First-principles data

1. Rh2Pt [P-3m1], (0001) surface, 13.2 Å film: optB86b-vdW surface energy 2.72 J/m²
2. BaAgInP2 (barium silver indium phosphide) [C2/m, #12]: DFT (r2SCAN) formation energy -0.60 eV per atom
3. β-hafnium molybdate: HLE17 calculated band gap 3.02 eV
4. intermetallic Mg3Sc4Rh [P4/mmm, #123], neutral scandium vacancy (13-fold site), 32-atom host supercell: optB86b-vdW density of states within about 0.4 eV of the Fermi level 0.971 states/eV per atom